Computed values

compound; space group; system; theory; mean transverse strain [%]
Sr3Ti2SnO9; P-3m1; -3.6% uniaxial strain along [11-20]; r2SCAN; 0.966
ordered In0.25Ga0.75P0.25As0.75; R3m; +2% uniaxial strain along [1-100]; r2SCAN; -0.441
ScAuAg; I4mm; +1% uniaxial strain along [110]; r2SCAN; -0.195
GeSb2Se4; R-3m; -0.75% uniaxial strain along [0001]; r2SCAN+rVV10; 0.137
TiNbO4; I-4m2; +2% uniaxial strain along [001]; PBEsol; -0.544
Sr2NbO4; I4/mmm; +2% uniaxial strain along [110]; r2SCAN; -0.654
laitakarite (Bi4Se3); R-3m; -1.5% uniaxial strain along [1-100]; r2SCAN+D3(BJ); 0.617
wurtzite cadmium telluride; -; -0.5% uniaxial strain along [0001]; HSE06; 0.139
BeZn4S4Te; R3m; -2.4% uniaxial strain along [11-20]; HSE06; 0.663
ordered ZnS0.75Te0.25; R3m; -4.5% uniaxial strain along [0001]; HSE06; 1.156
Ti2Ag; I4/mmm; -1% uniaxial strain along [001]; r2SCAN; 0.436
Pt3Se4Te2; P3m1; +1.6% uniaxial strain along [11-20]; r2SCAN+D3(BJ); -0.703
BaZnGa2Al; I-4m2; +1% uniaxial strain along [001]; r2SCAN; -0.316
rutile-type iridium oxide; -; +3% uniaxial strain along [001]; r2SCAN; -0.922
Pt3Au2Cu; P-3m1; -1% uniaxial strain along [1-100]; r2SCAN; 0.361
Na4RaP2; R-3m; -2% uniaxial strain along [1-100]; HSE06; 0.503
V2IrC; R3m; -0.5% uniaxial strain along [11-20]; r2SCAN; 0.116
Cu2Al3; P-3m1; -1% uniaxial strain along [11-20]; r2SCAN; 0.287
MgCd3Hg2Te6; P3m1; +1.2% uniaxial strain along [1-100]; r2SCAN; -0.401
LuScB2O6; R-3; +1% uniaxial strain along [0001]; HSE06; -0.239
Rh2In3; P-3m1; -0.8% uniaxial strain along [0001]; r2SCAN; 0.226
LaScGa2; P4/mmm; +1% uniaxial strain along [001]; r2SCAN; -0.331
Cs2PtF4Cl2; I4/mmm; +2% uniaxial strain along [001]; r2SCAN; -0.241
LuCo2Ge2; I4/mmm; +3% uniaxial strain along [001]; r2SCAN; -0.824
ZnSnBi2; I-42d; +0.75% uniaxial strain along [001]; r2SCAN; -0.271
V2MoO8; Cmm2; -1.5% uniaxial strain along [010]; r2SCAN; 0.872
InGa5As6; P31m; +3% uniaxial strain along [11-20]; HSE06; -0.627
ScGaAlN3; P3m1; -1% uniaxial strain along [1-100]; r2SCAN; 0.231
CdS; P42/mnm; -3.6% uniaxial strain along [110]; r2SCAN; 1.155
ordered Mg0.25Zn0.75ZrRh; I4mm; -1.6% uniaxial strain along [001]; r2SCAN; 0.533
SrMgAgSn2; I-4m2; -1.5% uniaxial strain along [001]; r2SCAN; 0.441
Mg2ScPd3; P4/mmm; -1.5% uniaxial strain along [110]; r2SCAN; 0.424